Computed values

According to PBEsol on r2SCAN+rVV10 geometries, a slab model of the orthorhombic Pca21 Hf0.5Zr0.5O2 (001) surface (free-standing, 6 cation layers) (polar axis ∥ c, alternating Hf/Zr planes, 1 H2O added per face per 26 Å², +/− faces from as-cut P) (remark: not checked against measurements; the film left that phase as it relaxed, and what it became depends on the search) has a slab energy in excess of the bulk crystal and free H2O at 0 K, divided by the total area of both surfaces of 0.390 J m⁻² and a formation energy relative to monoclinic P21/c bulk and gas-phase H2O at 0 K of 163.1 meV per cation.